Calculated properties

1. amorphous In-Ga-Zn oxide (In:Ga:Zn = 1:4:1), H atom (of a hydroxyl; nearest O at 1.062 and 1.41 Å; its O has Ga at 1.85 Å (which has 4 O), Ga at 1.87 Å (5 O)) at interstitial H (charge -1; as a hydroxyl; nearest metals Ga at 2.3 Å, Ga at 2.5 Å, Ga at 2.5 Å, Ga at 2.9 Å and In at 3.3 Å): r2SCAN (remark: such values missed their lab check, which had only other elements; a learned potential made the glass; metals trap two of the electrons, and in HSE06 such forms are almost never as stable as charge +1; includes a lasting rearrangement of the glass) ²H NMR quadrupolar coupling parameter C_Q 0.089 MHz, quadrupole asymmetry parameter η 0.26
2. amorphous InGaZnO$_4$ with a low mass density of 5.53 g cm⁻³, H atom (of a hydroxyl; nearest O at 0.968 and 2.40 Å; its O has In at 2.09 Å (which has 5 O), In at 2.18 Å (5 O)) at interstitial H (charge +1; as a hydroxyl; nearest metals In at 2.5 Å, In at 2.6 Å, Ga at 2.9 Å, In at 3.2 Å and In at 3.5 Å): LAK on r²SCAN geometries (remark: such values missed their lab check, which had only other elements; a learned potential made the glass) ²H NMR quadrupolar coupling parameter C_Q 0.295 MHz, quadrupole asymmetry parameter η 0.09